Computed values

Formula	Symmetry	Functional	Mixing enthalpy with respect to C2 Zn5S3Se2 and C2 Zn5S3Te2 [meV per atom]
Zn5S3TeSe	#1	Stillinger-Weber (force field)	5.234